DFT results

Crystal, Space group, Method, Result
NaBa₂SbO, P4/mmm, HSE, crystallographic density Dx 5.065 g/cm^3; mean NN distance 2.792 angstrom; lattice parameter a 5.383 angstrom; c-axis lattice parameter 4.926 angstrom; avg. NN distance at the Na site (2 neighbors) 2.463 angstrom
AgRhPbS₄, Imma, r²SCAN, crystallographic density Dx 6.096 g/cm^3; mean NN distance 2.453 angstrom; lattice parameter a 7.329 angstrom; unit-cell edge length b 7.617 angstrom; c-axis lattice parameter 10.66 angstrom; avg. NN distance at the Pb site (6 neighbors) 2.673 angstrom